HSE06 hybrid DFT gives triclinic Sr12Co10O27 [P1, #1] a computed bandgap energy of 2.35 eV.
HSE06 hybrid DFT gives monoclinic BaPdPtBi2 [P21/m, #11] a computed bandgap energy of 0.00 eV.